MGGAC gives the (001) surface of K2UO4 (I4/mmm) (19.8 Å film) an EA of 2.2 eV.

GGA-PBEsol predicts that a sheet of Bi5SbSe3Te6 (remark: doubtful) has an EA of 4.7 eV.